Calculated properties

LAK on r2SCAN geometries gives an O atom (bonded to 2 In and 1 Ga at 1.79 to 2.17 Å) in amorphous In-Ga-O with In:Ga = 1:5 (melt-quench model no. 8, without defects) (remark: such values missed their lab check; a learned potential made the glass) a ¹⁷O C_Q of 5.02 MHz.
DD-r2SCAN gives Te on the O site (Te_O) in bixbyite indium oxide (M_tot = 1 μ_B at q = +3, M_tot = 0 μ_B at q = +2, metastable state at q = +2) (remark: it has rearranged away from the named sites; one charge is never the lowest (negative U); such values missed their lab check) a vertical luminescence energy for conduction-band electron capture, initial defect charge +3 of 0.30 eV and a vertical photoionization energy for electron emission from charge state +2 of 2.52 eV.
DFT (r2SCAN) predicts that the complex formed by H at an interstitial site and Cl on the Se site (Hᵢ–Cl_Se) in 2H-tungsten diselenide (2H polytype, at the measured lattice, charge 0, Cs symmetry, atom: the defect's H, with 1 W and 1 Cl as neighbours) has a W–H–Cl bond angle of 160 deg.
DD-r2SCAN predicts that the complex formed by an As monovacancy and N on the As site (V_As–N_As) in ZB gallium arsenide (total magnetic moment 0 μB for q = +3 and 1 μB for q = +2) (remark: one charge is never the lowest (negative U); such values missed their lab check) has a vertical luminescence energy for conduction-band electron capture, initial defect charge +3 of 0.79 eV and a vertical photoionisation energy for hole release from charge state +3 of 0.56 eV.
HSE06 on r2SCAN+rVV10 geometries predicts that vacancy-compensated Nd-doped Pca2₁ ZrO₂, Nd on 6.25% of cation sites and vacancies on 1.56% of O sites (ε = 0% (biaxial), (001) film, Zr₃₀Nd₂O₆₃ SQS supercell, uniform P reversal, oxygen moving across the cation planes via a Pbcm structure) (remark: 4f levels left out) has a calculated band gap (at the transition state) of 4.78 eV.
r2SCAN+rVV10 on rev-vdW-DF2 geometries gives an ordered monolayer of the carboxylic acid C12H24O3 (R-COOH → RCOO* + ½ H2, R = 11-hydroxyundecyl) on clean Ag(111) (molecular coverage 4.63 nm⁻², 1 per periodic cell) (remark: this kind of calculation missed its lab check; such changes were mostly too negative) a work function shift relative to the uncoated surface of 0.12 eV.
G0W0@ωB97X-D3(BJ)//ωB97X-D3(BJ) predicts that gaseous GaMe(AsH3) (name: (arsine)(methyl)gallium) has a binding energy of the occupied level numbered 1 from the HOMO, degenerate sets counted once of 7.5 eV.
DFT (r2SCAN) predicts that solute Ti atoms in dinickel silicide in Pnma (chemical potentials bounded by the elemental phases or spontaneous vacancy formation, competing compounds not considered) (remark: this method missed its lab check) has an equilibrium activation energy Q for diffusion via Ni vacancies in the Ni-rich limit, measured from its lowest-energy site of 3.90 eV and an activation energy for Ni-vacancy-mediated diffusion at equilibrium under Si-rich conditions, referenced to the most stable site of 1.79 eV.
rev-vdW-DF2 gives the band of the torsion of CH3 bonded to N (the 3rd highest in wavenumber of 3 such; one mode per cell) at the reacting site after the step SiMe2(NMe2)2 → SiMe2(NMe2)* + NMe2* on m-HfO₂(1̄11) surface without adsorbates (in-plane cell area of 1.3 nm²) (remark: not checked against measurements; the product may have lower forms; less sure, as it couples to atoms that were held) an IR band intensity per simulation cell (electric field along the surface normal) of 1.1 km/mol.
ωB97M-V/SMD//B3LYP-D4 predicts that the acid-hydrolytic rupture of the Si–N linkage of Si(NH₂)₂(OH)-NHSiH₃ (a molecular model of silicon nitride) by H₃O⁺ in aqueous media (associative path, 1 extra explicit water, 1 M etchant) (remark: this method missed its lab check; probably overstates the barrier, as another protonated group would leave first; with so few waters the barrier may be far off; ωB97M-V's Si-N barriers are far below those from measured etch rates) has an in vacuo electronic energy contribution to the free energy of activation at 25 °C of 164.1 kJ/mol, a continuum solvation contribution to ΔG‡ at 25 °C of -66.2 kJ/mol, a zero-point component ΔE_ZPE of the Gibbs activation energy at 25 °C of -7.4 kJ/mol, a finite-temperature enthalpy correction to the Gibbs free energy barrier (without ZPVE) at 25 °C of -7.3 kJ/mol and a −TΔS contribution to ΔG‡ at 25 °C of 16.6 kJ/mol.
PBE0-D3(BJ)//ωB97X-D3(BJ) gives the protolysis reaction ZrCl₄(g) + (CH₃)₂NNH₂(g) → Zr(CH₃N(CH₃)NH)Cl₃(g) + HCl(g) (remark: the same calculation in ωB97M-V missed its lab check on transition metals' reaction enthalpies) an enthalpy of reaction at 298 K of 10.2 kJ/mol.
HSE06 on r2SCAN geometries predicts that a Ga atom (bonded to 4 O; 3.91 Å from the defect) at interstitial H (charge -1; as H on metal; nearest metals In at 1.8 Å, In at 2.0 Å, In at 2.1 Å, Ga at 3.2 Å and In at 3.5 Å) in amorphous In-Ga-O with In:Ga = 2:1 (remark: such values missed their lab check; a learned potential made the glass; usually not the lowest form at this charge) has a ⁷¹Ga QCC (C_Q) of 24.8 MHz.
transition-state theory on r2SCAN+rVV10 gives the reaction Si-O + CH3OH → Si-OCH3 + H-O of one molecule with one Si-O bond in borophosphosilicate glass with three B and two P to 14 Si (modelled as Si28B6P4O75) (at one 1.63 Å bond picked for a low transition state, with the attacked Si bonded to 4 O, and the leaving O to 1 P and 1 Si at an angle of 151° to the bond) (remark: not checked against measurements; the glass is a bond-switching model; rough, as the saddle's unstable mode wasn't resolved; no tunnelling or back reaction) a log10(A/s⁻¹) at 900 °C (ZPE term included in A) of 12.3.
PBEsol on HSE06 geometries gives the complex formed by N on the O site and F on the O site (N_O–F_O) in hafnium silicate in I4₁/amd (charge +1, spin 1/2, about Cs symmetry, nucleus: Hf with 6 O at 2.05 to 2.24 Å, 1 N at 2.19 Å and 1 F at 2.61 Å, 2.19 Å from the atom with the most spin) a local spin population from Voronoi analysis of -0.004 electrons.
r2SCAN+rVV10 gives a 2-atom Ta nanocluster on a single-layer 1T-SnS₂ nanosheet (most stable isomer identified, with any surface reaction) (remark: this method missed its lab check; it reacts with the surface, and a lower structure may well be missing) an E/atom above the bulk metal of 0.42 eV and an Eb = (E_slab + n E_atom − E_cluster/slab)/n of 7.89 eV.
r2SCAN+rVV10 gives calcium and molybdenum co-doped tetragonal-phase HfO₂ (P42/nmc), at 3.12% and 3.12% of cation sites, respectively (cell and ions relaxed to zero stress, single Hf₃₀CaMoO₆₄ SQS cell) a mean Bader net atomic charge on calcium of 1.59 e, a mean Bader net atomic charge on hafnium of 2.74 e, a mean Bader net atomic charge on molybdenum of 2.81 e and a mean Bader net atomic charge on oxygen of -1.35 e.
DFT (r2SCAN) gives a Ga atom (bonded to 4 O; 3.19 Å from the defect) at an O vacancy holding two H (charge +2; as one H on metal and a hydroxyl; the missing O was bonded to 1 Ga and 3 Zn; nearest metals Ga at 1.7 Å, Zn at 2.1 Å, Zn at 2.3 Å, Zn at 2.9 Å and Ga at 3.4 Å) in amorphous Ga-Zn-O with Ga:Zn = 1:2 (remark: such values missed their lab check; a learned potential made the glass; the sign means little, as η is near 1) a ⁷¹Ga QCC (C_Q) of -11.0 MHz and an asymmetry parameter of the nuclear quadrupole interaction of 0.94.
r2SCAN+rVV10 gives polar orthorhombic (Pca21) ZrO2 with Ga on 12.5% of the cation sites and compensating vacancies on 3.12% of the O sites ((111) film at +2% biaxial strain, one quasi-random Zr28Ga4O62 cell, uniform polarization reversal with oxygen crossing the cation planes, through Pbcm) (remark: not checked against measurements; the polar phase is strongly distorted; includes an atom's hop to another site) an energy barrier to polarisation reversal, ΔEb of 138.2 meV per formula unit, an energy of the polarization-reversed state with respect to the starting state, for a fixed dopant arrangement of 11.4 meV per formula unit, a spontaneous polarization Ps (half the switched charge along c) of 82.8 μC/cm2 and a spontaneous polarization Ps perpendicular to the film plane of 46.7 μC/cm2.
rev-vdW-DF2//r2SCAN+rVV10 gives SiH₂I₂ on C-type (bixbyite) Y₂O₃(111) after fluorination to 3.1 bridging F per square nanometre (non-dissociative adsorption, θ = 0.52 nm⁻²) (remark: not checked against measurements; at best metastable, as a reacted form is lower in r2SCAN+rVV10) an electronic adsorption energy ΔE_ads, exothermic negative of -1.22 eV.
PBEsol on HSE06 geometries gives Li on the Al site (Li_Al) in wurtzite aluminum nitride in P6₃mc (charge +1, spin 3/2, about C3v symmetry, nucleus: Al with 4 N at 1.87 to 1.90 Å, 1.9 Å from the atom with the most spin, mean of 6 alike) a ²⁷Al nuclear quadrupole coupling constant (NQCC) of 2.98 MHz and a local spin population from Voronoi analysis of 0.001 electrons.
PBEsol ΔSCF on r2SCAN+rVV10 geometries gives a C atom (in a molecule with no bond to the surface; bonded to H and 2 C; one of 5 alike) of intact adsorbed benzaldehyde on a-SiO₂ (4.1 Si-CH₃/nm²) (adsorbate coverage of 0.69 per nm²) (remark: not checked against measurements; one small patch, and a learned potential made the glass; at best metastable, as a reacted form is lower) a core-level C 1s binding-energy shift (relative to C bonded to H and 2 C in gaseous benzaldehyde, a mean over 5 such atoms) of -1.12 eV.
rev-vdW-DF2 predicts that CH₂(ad) on a Mo(110) slab preloaded with 2.3 acac ligands per nm² (1.75 nm² cell, acac: acetylacetonate) (remark: the layer rearranges into a lower form than its reference) has a nearest surface Mo distance from adsorbate C of 2.14 Å, a nearest surface Mo distance from adsorbate H of 1.97 Å and a longest carbon-hydrogen bond length in the adsorbate of 1.20 Å.
a mean-field microkinetic model on optB88-vdW//rev-vdW-DF2 (worse than guessing on published processes) gives thermal ALD of Ru on Ru(0001) from Ru(Me-amd)2(CO)2, then O3 (doses: 10 Pa for 2 s then 100 Pa for 10 s, with 5 s purges, Me-amd: N,N'-dimethylacetamidinate) (remark: this model missed its lab check; the precursor already loosens a ligand as it lands; the model has no sink for the precursor's carbon, so any that stays limits growth; self-limited growth, with solid RuO2 favoured) a net GPC (Ru, 200 °C) of 1.1 atoms/nm².
transition-state theory on r2SCAN+rVV10 gives the reaction O-H* + AsCl3 → O-AsCl2* + HCl (first ligand exchange) on hydroxylated α-Al2O3(0001), with 15.3 bridging OH per nm² (1.37 nm² cell) (remark: this method missed its lab check on barriers) a base-10 logarithm of the forward reaction rate (s⁻¹ per vacant site) for the gaseous reactant at 1 Torr and 200 °C of 4.4, a base-10 logarithm of the forward reaction rate (s⁻¹ per vacant site) for the gaseous reactant at 1 Torr and 300 °C of 3.7, a base-10 logarithm of the forward reaction rate (s⁻¹ per vacant site) for the gaseous reactant at 1 Torr and 400 °C of 3.3, a log_10 k(100 °C) for barrier crossing by the adsorbed reactant (k in s⁻¹) of 6.8, a log_10 k(200 °C) for barrier crossing by the adsorbed reactant (k in s⁻¹) of 7.9 and a log_10 k(300 °C) for barrier crossing by the adsorbed reactant (k in s⁻¹) of 8.7.